Computed values

Task: estimate the r²SCAN+rVV10 result for MoMgRa2O6 (space group R-3m).
Answer: ρ 7.79 g cm⁻³, E_hull (compound itself excluded from the hull) 20 meV/atom and cohesive energy per atom 5.67 eV atom⁻¹

Task: estimate the r²SCAN+rVV10 result for KAs2Te (space group Pnma).
Answer: ρ 4.08 g cm⁻³, E_hull (compound itself excluded from the hull) 7 meV/atom and cohesive energy per atom 2.90 eV atom⁻¹

Q: What does r²SCAN give for Li2CdPb (space group F-43m)?
A: The ρ is 6.69 g cm⁻³, the cohesive energy per atom is 2.06 eV atom⁻¹ and the electronic DOS g(EF) is 0.11 per eV per atom.

Q: What does r²SCAN give for Fe2P-type NiCoP?
A: The ρ is 7.81 g cm⁻³, the E_hull (compound itself excluded from the hull) is -20 meV/atom, the cohesive energy per atom is 4.76 eV atom⁻¹ and the electronic DOS g(EF) is 0.28 per eV per atom.

Q: What does GGA-PBEsol give for Ti2ScH4 (space group Fd-3m)?
A: The ρ is 3.62 g cm⁻³ and the electronic DOS g(EF) is 0.71 per eV per atom.

Task: estimate the r²SCAN+rVV10 result for CuTlF3 (space group I4/mcm).
Answer: ρ 7.71 g cm⁻³, E_hull (compound itself excluded from the hull) -33 meV/atom and cohesive energy per atom 3.76 eV atom⁻¹

Q: What does r²SCAN give for TiBeBaO4 (space group Cm)?
A: The ρ is 4.02 g cm⁻³, the E_hull (compound itself excluded from the hull) is 72 meV/atom and the cohesive energy per atom is 6.34 eV atom⁻¹.

Task: estimate the r²SCAN result for AlGaLi2O4 (space group C2221).
Answer: ρ 3.37 g cm⁻³ and cohesive energy per atom 5.19 eV atom⁻¹

Task: estimate the r²SCAN+rVV10 result for La3Pt3Bi4 (space group I-43d).
Answer: ρ 11.60 g cm⁻³, E_hull (compound itself excluded from the hull) 7 meV/atom, cohesive energy per atom 5.15 eV atom⁻¹ and electronic DOS g(EF) 0.76 per eV per atom

Task: estimate the r²SCAN result for NiLuP (space group P63/mmc).
Answer: ρ 9.24 g cm⁻³, E_hull (compound itself excluded from the hull) 10 meV/atom, cohesive energy per atom 5.40 eV atom⁻¹ and electronic DOS g(EF) 0.45 per eV per atom

Q: What does r²SCAN give for Li3SbS4 (lithium tetrathioantimonate) (space group I-42m)?
A: The ρ is 2.58 g cm⁻³, the E_hull (compound itself excluded from the hull) is -25 meV/atom and the cohesive energy per atom is 3.38 eV atom⁻¹.

Task: estimate the r²SCAN result for ZnMoO4 (space group I-4).
Answer: ρ 2.50 g cm⁻³, E_hull (compound itself excluded from the hull) 43 meV/atom and cohesive energy per atom 5.02 eV atom⁻¹
Experiment gives ZnMoO4 (P-1) a density of 4.34 g/cm³.